[r2SCAN+rVV10] a 2-atom Ti cluster on bare GaAs(110), lowest form found, including any reaction with the surface (remark: it reacts with the surface, and a lower structure may well be missing): shortest Ti-Ti distance in the cluster = 3.35 Å, d_min to surface As = 2.42 Å, Bader charge transfer from the cluster to the support (positive when the cluster loses electrons) = 2.70 e, μ_spin(cluster), Hirshfeld = 1.4 μ_B, E_adh, frozen free-cluster reference (positive = bound) = 7.27 eV